Simulation summary

| Formula | Space group | System | Functional | Remark | Result |
|---|---|---|---|---|---|
| (0 0 1) CoFe<sub>2</sub>Rh surface | Cmcm, orthorhombic | 4.1 Å thin film | PBE | - | magnetic moment 2.18 μB per atom |
| Sb<sub>2</sub>Se<sub>2</sub>SnTe<sub>2</sub> | R3m, rhombohedral | two-dimensional crystal, 2 monolayers | vdW-DF-cx | - | computed band gap E<sub>g</sub> 0.00 eV |
| AlGa<sub>2</sub>O<sub>6</sub>Sc | R3, rhombohedral | - | PBEsol | - | bulk elastic modulus 211 GPa |
| Hf<sub>4</sub>Se<sub>10</sub>Zr | C2/m, monoclinic | - | r²SCAN+D3(BJ) | - | a 6.498 Å; b-axis length 18.76 Å; lattice parameter c 6.193 Å; density ρ 7.016 g/cm^3; mean NN distance 2.663 Å; β (conventional cell) 90.00 ° |
| D022 Al<sub>3</sub>V | I4/mmm, tetragonal | neutral interstitial N atom, 36-atom cell, V-rich growth conditions | PBE | - | defect formation energy 0.41 eV |
| (1 0 0) HfO<sub>2</sub> surface | P4<sub>2</sub>/nmc, tetragonal | 9.0 Å thin film | r2SCAN | doubtful: it includes the strain energy of another functional's geometry | E<sub>surf</sub> 1.75 J m-2 |
| Al<sub>3</sub>As<sub>3</sub>GaP | Pm, monoclinic | neutral Al antisite on the P site, 32 atoms/cell | HSE06 | - | total spin moment per cell 2 μB; largest atomic spin magnetic moment 0.201 μB |
| W4MoS10 | Cm | neutral H interstitial, 30-atom cell, from the pure elements | LDA | doubtful: it includes the strain energy of another functional's geometry | defect formation energy 1.36 eV |